First-principles data

Calculations on the reaction CH3CH* → CH3C* + H* on Al-terminated NiAl(100) with harmonic transition-state theory on optB88-vdW//rev-vdW-DF2 (remark: the same calculation in rev-vdW-DF2 missed its lab check on barriers) yield a log10 of the forward rate constant in s⁻¹ (200 °C) of 0.1, a log10 of the forward rate constant in s⁻¹ (300 °C) of 2.5, a log10 of the forward rate constant in s⁻¹ (400 °C) of 4.2 and a log10 of the backward rate constant in s⁻¹ (300 °C, per site at unit coverages) of 0.9. Calculations on single Sc atom on free-standing graphene with a six-atom vacancy (one ring removed) whose 6 edge atoms are each terminated by one F with rev-vdW-DF2 on r2SCAN+rVV10 geometries (remark: not checked against measurements; a trap on the path costs more to leave; leaving the opening costs more) yield a barrier to pass through the sheet from where it lands of 0.24 eV. With PBEsol on rescaled r2SCAN geometries, we obtain for F bound to the Si vacancy in nickel disilicide [Fm-3m, no. 225] (F next to 1 Si and 1 Ni, including the vacancy's formation, F taken from HF with release of H2, removed Si referred to the pure element) (remark: not checked against measurements) a solution energy (without zero-point energy) of 2.15 eV and a solution energy (with zero-point energy from r2SCAN) of 2.09 eV. With r2SCAN with a full core hole, we obtain for an O atom (neighbours Zn at 1.97 Å (which has 4 O), Zn at 2.03 Å (4 O), In at 2.08 Å (5 O), In at 2.15 Å (5 O)) in amorphous multicomponent oxide with In, Ga and Zn cations in a mole ratio of 1:1:2 (defect-free, quenched sample 8, 1 eV broadening, energy scale calibrated to ZnO's measured peak) (remark: such values missed their lab check; a learned potential made the glass) an onset of the O K-edge absorption (where the cross-section reaches 0.25 Mb) of 531.68 eV, a centroid of the O K-edge absorption (over 528 to 548 eV) of 538.59 eV, a peak energy of the O K-edge absorption (1st of 3 peaks) of 534.5 eV, a peak energy of the O K-edge absorption (2nd of 3 peaks) of 538.6 eV and a peak energy of the O K-edge absorption (3rd of 3 peaks) of 543.0 eV. Calculations on a surface Ti atom (bonded to 8 Si, and to F of the adsorbate; level with the adsorbate-free surface's top heavy atom) beside intact adsorbed CF3 on bare C54-TiSi2(001) (coverage 0.64 per nm²) with r2SCAN+rVV10 (remark: the thin slab distorts; the surface is metastable, as it has a lower form) yield a shortest bond length Ti-Si of 2.57 Å, a longest bond length Ti-Si of 2.96 Å and a bond length Ti-F (to the adsorbate) of 2.24 Å. Calculations on the densely packed, square-faceted A step on the (111) facet of nickel [Fm-3m, no. 225] (unreconstructed, one layer high, from the vicinal (112) surface with terraces 5.7 Å wide) with RPBE on rescaled PBEsol geometries (remark: the same calculation in r2SCAN+rVV10 missed its lab check) yield a step formation energy per period of 363 meV and a step formation energy per length of 144.6 meV/Å. With r2SCAN, we obtain for K migration by the vacancy mechanism in HfB2 [P6/mmm] (on Hf's site, paired with a vacancy of Hf) a Bader charge of K (in the lowest state) of 0.50 e, a magnetic moment of K (in the lowest state) of 0 μB, a relaxation volume (in the lowest state) of 5.1 Å³, a shortest K-B distance (in the lowest state) of 2.56 Å and a shortest K-Hf distance (in the lowest state) of 3.13 Å. Calculations on an In atom (with a share of the trapped electrons; neighbours O at 2.12, 2.17, 2.27 and 2.31 Å; nearest metal Zn at 2.85 Å; 1.68 Å from the defect) at an O vacancy (charge 0; the missing O was bonded to 1 In and 3 Zn; nearest metals In at 1.7 Å, Zn at 1.8 Å, Zn at 2.1 Å, Zn at 2.5 Å and In at 3.3 Å) in a-In-Zn-O (cation ratio In:Zn = 1:3) with HSE06 ΔSCF on r2SCAN geometries (remark: not checked against measurements; a learned potential made the glass; it may ionize in a larger cell) yield a core-level In 3d binding-energy shift (relative to its element's mean in the defect-free film) of -0.96 eV. With PBEsol, we obtain for polar orthorhombic ZrO2 (space group 29) with cation-site Y at 12.5% and compensating O vacancies on 3.12% of the O sublattice ((001) film at 0% biaxial strain, one quasi-random Zr28Y4O62 cell, single domain, axis 1 the long one and 3 along the polarization as counted from fluorite) (remark: not checked against measurements; a more distorted form of the stress-free polar phase is lower) a piezoelectric constant d33,f of a clamped film (along its normal) of -2.67 pm/V. Calculations on the etch step F(g) → F (on the site's own Si), with the surface's Si-Si (the named bond) parted (the first reaction of F• near the Si-Si back bond of (*Si)2SiCl2; once the site has reacted with 1 Cl2) on Si(100)-(2×1), with one Cl on each dimer atom (1.18 nm² cell) with RPBE//r2SCAN+rVV10 (remark: not checked against measurements; includes the strain of a crowded layer; its electronic state is in doubt) yield a reaction energy (from the separated reactants to the product) of -4.03 eV. With r2SCAN, we obtain for 1.4×10²¹ cm⁻³ O-doped GaAlAs2 (P-4m2 host, As-site dopant fraction 6.25%) (ordered alloy, periodic array of neutral dopants, at the undoped r2SCAN lattice, site symmetry mm2, no spin-orbit coupling) (remark: not checked against measurements; another form is close in energy, and other methods may prefer it; the conduction band edge is ill-defined) a shift on doping of the fourth-lowest level into which the conduction band edge splits (majority spin) of 0.610 eV and a spectral weight of the fourth-lowest level into which the conduction band edge splits (majority spin) of 21 %. Calculations on near-interfacial O_i defect in an a-HfO2/a-SiO2 stack (3.4 Å into the amorphous HfO2 from interface 2, bonded to 2 O at charge +2, bonded to 4 Hf at charge -2) with HSE06 (remark: one site in one model; shallow levels aren't counted; includes a wider rearrangement of the stack; the defect moves or rebonds away from this site; its depth differs with its charge) yield a stable charge with the Fermi level at the VBM of amorphous HfO2 of 2 e and a stable charge with the Fermi level at the CBM of amorphous HfO2 of -2 e. With HSE06 on r2SCAN geometries, we obtain for a Ga atom (bonded to 5 O; 2.41 Å from the defect) at interstitial H (charge -1; as a hydroxyl; nearest metals Ga at 2.4 Å, Ga at 2.4 Å, In at 2.8 Å, Ga at 2.9 Å and Ga at 3.0 Å) in amorphous multicomponent oxide with In, Ga and Zn cations in a mole ratio of 1:2:1 (remark: such values missed their lab check; a learned potential made the glass; it may ionize in a larger cell; metals trap two of the electrons, and in HSE06 such forms are almost never as stable as charge +1; includes a lasting rearrangement of the glass) a quadrupole coupling C_Q of ⁷¹Ga of 26.8 MHz. With r2SCAN, we obtain for a cadmium-on-hafnium substitution (CdHf) in baddeleyite-type hafnia (charge 0) (remark: such values missed their lab check) an initial-state O 1s binding-energy shift from the perfect crystal (one atom 3.0 Å from the defect's centre) of 2.78 eV, an initial-state O 1s binding-energy shift from the perfect crystal (mean over 2 atoms 3.6 Å from the defect's centre) of -0.07 eV and an initial-state O 1s binding-energy shift from the perfect crystal (one atom 4.5 Å from the defect's centre) of 3.03 eV. With rev-vdW-DF2, we obtain for atomic H adsorbed on Al-terminated γ-TiAl(110) precovered with 3.7 CH3CH(CH3)O per nm² (1.37 nm² cell) (remark: the search may have missed a lower arrangement of the layer) a net Bader charge on the adsorbate of -0.79 e, a work function change on adsorption of -0.04 eV and a highest harmonic wavenumber of the adsorbate of 1212 cm-1. With r2SCAN with half a core hole, we obtain for an O atom (of a hydroxyl; neighbours Ga at 1.94 Å (which has 5 O), Ga at 2.01 Å (5 O); H at 0.983 Å; 0.98 Å from the defect) at interstitial H (charge +1; as a hydroxyl; nearest metals Ga at 2.4 Å, Ga at 2.5 Å, Zn at 2.8 Å, Zn at 2.9 Å and Zn at 3.3 Å) in amorphous Ga-Zn oxide (Ga:Zn = 2:1) (1 eV broadening, energy scale calibrated to ZnO's measured peak) (remark: not checked against measurements; a learned potential made the glass; includes a lasting rearrangement of the glass) a peak cross-section of the O K-edge absorption (the only peak) of 1.28 Mb. Calculations on Co on Ti's site in anatase TiO2 [I41/amd] (net spin 3 μB at charge +2 and 2 μB at charge +1, in a metastable form at charge +2) with HSE06 (remark: the same atoms are lower as another defect) yield a mass-weighted displacement ΔQ between the charge states (+2/+1) of 2.30 amu^½ Å and a largest displacement of an atom between the charge states (+2/+1) of 0.19 Å. With r2SCAN, we obtain for an In atom (bonded to 5 O and 1 H; to 6 O without the defect; 2.16 Å from the defect) at an O vacancy holding one H (charge +1; as H on metal; the missing O was bonded to 2 In and 1 Ga; nearest metals Ga at 1.8 Å, In at 2.2 Å, In at 2.3 Å, In at 3.6 Å and Ga at 3.7 Å) in amorphous In-Ga-Zn oxide (In:Ga:Zn = 3:2:1) (remark: such values missed their lab check, which had only other elements; a learned potential made the glass) a quadrupole coupling C_Q of ¹¹⁵In of -229 MHz and a field-gradient asymmetry η of 0.30. With r2SCAN, we obtain for quicklime [Fm-3m, no. 225] (in tension along [110], other stresses relaxed) (remark: past the first instability in r2SCAN) a shortest Ca-O distance (among the unstrained crystal's neighbours, at the highest stress) of 2.24 Å and a longest Ca-O distance (among the unstrained crystal's neighbours, at the highest stress) of 2.78 Å. Calculations on a boron-on-silicon substitution complexed with a magnesium-on-silicon substitution (BSi–MgSi) in β-silicon nitride (charge 0, spin 1/2, about C1 symmetry, nucleus: N with 1 N at 1.44 Å and 3 Si at 1.88 to 2.03 Å, 1.44 Å from the atom with the most spin) with HSE06 yield a net p spin on the atom (in its PAW sphere) of 0.021 electrons. Calculations on a cobalt interstitial defect (Co(i)) in zinc-blende Si0.5Ge0.5 (an ordered alloy, charge +1, spin 1, about Td symmetry, nucleus: Co with 4 Si at 2.45 to 2.46 Å and 6 Ge at 2.80 to 2.81 Å, part of the defect and with the most spin) with DD-PBE0 on HSE06 geometries (remark: not checked against measurements) yield a quadrupole coupling eQVzz/h of ⁵⁹Co of 0.00 MHz. With HSE06, we obtain for a vacant oxygen site complexed with a hydrogen interstitial defect (Va(O)–H(i)) in α-quartz silica [P3_221, no. 154] (net spin 0 μB at charge +1 and 1 μB at charge 0) (remark: one charge is never the lowest (negative U); such values missed their lab check) a relaxation energy (charge +1, from the geometry of charge 0) of 2.92 eV. With r2SCAN on r2SCAN+rVV10 geometries, we obtain for the reaction Ge-O + NH3 → Ge-NH2 + H-O of one molecule with one Ge-O bond in GeO2 in non-crystalline form (at one 1.77 Å bond picked as typical, with the attacked Ge bonded to 4 O, and the leaving O to 2 Ge at an angle of 113° to the bond) (remark: not checked against measurements; a learned potential made the glass; other bonds change too) an energy of the molecule beside the bond before it reacts (relative to the free gas and the empty glass) of -0.97 eV. Calculations on a Cl atom (bonded to Si, and to Ta of the surface; one of 3 alike) of intact adsorbed SiCl4 on clean (100) facet of the cubic polymorph of TaN (distorted structure) (coverage 0.65 per nm²) with r2SCAN+rVV10 (remark: the thin slab distorts; the surface is metastable, as it has a lower form; partly dissociated, with a bond stretched by over 18%; at best metastable, as a reacted form is lower) yield a bond length Cl-Si of 2.40 Å, a bond length Cl-Ta (to the surface) of 2.53 Å and a height above the adsorbate-free surface's top heavy atom of 1.9 Å. With r2SCAN+rVV10, we obtain for the band of the skeletal bend at W bonded to five F and three Ru (mixed with the Ru-F stretch of F bonded to Ru and W; the higher in wavenumber of 2 such; one mode per cell) at the reacting site after the step WF6 → WF5* + F* on clean (0001) surface of ruthenium (1.0 nm² cell) (remark: such values missed their lab check in r2SCAN+rVV10; the product may have lower forms) a harmonic wavenumber of 359 cm-1. Calculations on one H2 molecule in LaAlO3 in non-crystalline form (at one cell's lowest site, centred 2.4 Å from the nearest atom of the undisturbed glass, closest contact H to O 2.29 Å) with rev-vdW-DF2 on r2SCAN+rVV10 geometries (remark: not checked against measurements; a learned potential made the glass) yield a solution energy (from the free gas, negative if bound) of 0.15 eV. Calculations on the decomposition of chemisorbed or physisorbed Ru(C2H5)F4 to surface-bound Ru(C2H4)F4 and H on Al/Ru-terminated RuAl(110) with harmonic transition-state theory on r2SCAN+rVV10//rev-vdW-DF2 (remark: the same calculation in rev-vdW-DF2 missed its lab check on barriers; the slab's lower magnetic state isn't used) yield a log10 of the forward rate constant in s⁻¹ (200 °C) of 2.0, a log10 of the forward rate constant in s⁻¹ (300 °C) of 3.8, a log10 of the forward rate constant in s⁻¹ (400 °C) of 5.1 and a log10 of the backward rate constant in s⁻¹ (300 °C, per site at unit coverages) of -0.7. With rev-vdW-DF2//r2SCAN+rVV10, we obtain for the reaction Hf(OCH3)2* + 2 F* → Hf vacancy + HfF2(OCH3)2(g) at a top Hf atom (originally bonded to 6 F; already out on the surface, 6.3 Å from its lattice site) on fluorinated monoclinic HfO2(-111) surface at a F coverage of 18.3 nm⁻² (in a rebuilt form of the surface, 1.31 nm² cell) (remark: not checked against measurements; includes a rearrangement of the surface; the surface has many rebuilt forms, and lower ones may exist; the surface is metastable, as it has a lower form) a desorption energy of the etch product of 2.32 eV. With r2SCAN with HSE06 band edges, we obtain for a niobium-on-lead substitution (NbPb) in PZT 50/50 [R3m, no. 160] (on the 3a site with 9 O neighbours at a mean 2.77 Å, in the growth that favours it most, with chemical potentials relative to the elements of -4.46 eV for Nb and 0 eV for Pb) (remark: a lower state may be missing; not checked against measurements) a formation energy with Fermi level at valence band top (charge +3) of -3.61 eV, a formation energy with Fermi level at valence band top (charge +2) of -1.11 eV, a formation energy with Fermi level at valence band top (charge +1) of 1.86 eV, a formation energy with Fermi level at valence band top (charge 0) of 5.09 eV and a formation energy with Fermi level in mid gap of 2.21 eV. Calculations on the aqueous equilibrium [Fe(H2O)6]³⁺ + C7H6N2 ⇌ [Fe(C7H6N2)(H2O)5]³⁺ + H2O (ligand, in any protonation state: benzimidazole) with r2SCAN-D4/SMD//B3LYP-D4 with 12 explicit outer waters (remark: the same calculation in ωB97M-V/SMD missed its lab check; the method's mean absolute error on like measurements is 2.9 log units) yield a log10 of the binding constant at 25 °C of 4.9. Calculations on gaseous OAc (name: the neutral radical of the acetato ligand) with binary-encounter-Bethe (BEB) theory on G0W0 levels//ωB97X-D3(BJ) (remark: not checked against measurements) yield an electron-impact ionization rate coefficient (Maxwellian electrons, kT = 2 eV) of 5.9e-17 m³/s, an electron-impact ionization rate coefficient (Maxwellian electrons, kT = 3 eV) of 6.9e-16 m³/s, an electron-impact ionization rate coefficient (Maxwellian electrons, kT = 5 eV) of 6e-15 m³/s and an electron-impact ionization rate coefficient (Maxwellian electrons, kT = 10 eV) of 4e-14 m³/s. With PBEsol (partly with r2SCAN force constants) + T-matrix and Boltzmann transport, we obtain for a hydrogen-on-carbon substitution (HC) in 4H-silicon carbide [P6_3mc, no. 186] (4H polytype, quasi-cubic (k) C site, charge -1, H relaxed off the site, no free-carrier scattering, 1e20 defects/cm³) (remark: the same calculation in r2SCAN missed its lab check on dopants that give free carriers; from a small supercell, whose images affect the defect strongly; rough, as a distortion around the defect is nearly unstable) a mean phonon-defect scattering rate from the mass change alone (2 THz) of 0.012 ns⁻¹, a mean phonon-defect scattering rate from the mass change alone (3 THz) of 0.059 ns⁻¹, a mean phonon-defect scattering rate from the mass change alone (4 THz) of 0.18 ns⁻¹, a mean phonon-defect scattering rate from the mass change alone (6 THz) of 0.92 ns⁻¹, a mean phonon-defect scattering rate from the mass change alone (8 THz) of 3.4 ns⁻¹ and a mean phonon-defect scattering rate from the mass change alone (12 THz) of 5.7 ns⁻¹.